DFT results

1. monoclinic TlMn<sub>3</sub>O<sub>6</sub> (C2/m, No. 12): HSE06 theoretical smallest valence-to-conduction band separation at the same k-point 1.94 eV
2. Ba4Fe4O11 (Cmmm): r2SCAN+U theoretical smallest valence-to-conduction band separation at the same k-point 0.81 eV
3. hexagonal Na<sub>5</sub>MgSiP (P-6m2, No. 187): LAK theoretical smallest valence-to-conduction band separation at the same k-point 1.03 eV
4. Ba4Co3O9 (Cm): r2SCAN+U theoretical smallest valence-to-conduction band separation at the same k-point 1.57 eV